Calculated properties

single gallium adatom on a bare GaAs(110) surface by transition-state theory on HSE06//r2SCAN+rVV10 with r2SCAN+rVV10's prefactor (remark: the same calculation in r2SCAN+rVV10 missed its lab check on barriers) -> surface-diffusion hop rate per path, second-lowest-barrier direction, 25 °C 380 s⁻¹, surface-diffusion hop rate per path, second-lowest-barrier direction, 100 °C 34000 s⁻¹, surface-diffusion hop rate per path, second-lowest-barrier direction, 250 °C 5.6e+06 s⁻¹, surface-diffusion hop rate per path, second-lowest-barrier direction, 400 °C 9.5e+07 s⁻¹
Al/Rh(110) (single adatom) by transition-state theory on PBEsol (remark: the same calculation in r2SCAN+rVV10 missed its lab check on barriers) -> surface-diffusion hop rate per path, second-lowest-barrier direction, 25 °C 2.6e-13 s⁻¹, surface-diffusion hop rate per path, second-lowest-barrier direction, 100 °C 3.1e-08 s⁻¹, surface-diffusion hop rate per path, second-lowest-barrier direction, 250 °C 0.019 s⁻¹, surface-diffusion hop rate per path, second-lowest-barrier direction, 400 °C 30 s⁻¹
one Mg adatom on a bare (010)-oriented NiSi surface (Pnma cell with its shortest axis along b) by transition-state theory on RPBE with r2SCAN+rVV10's prefactor (remark: the same calculation in r2SCAN+rVV10 missed its lab check on barriers; probably depends on the cell's size; the thin slab distorts; the surface is metastable, as it has a lower form) -> surface-diffusion hop rate per path, second-lowest-barrier direction, 25 °C 0.00020 s⁻¹, surface-diffusion hop rate per path, second-lowest-barrier direction, 100 °C 0.41 s⁻¹, surface-diffusion hop rate per path, second-lowest-barrier direction, 250 °C 2500 s⁻¹, surface-diffusion hop rate per path, second-lowest-barrier direction, 400 °C 310000 s⁻¹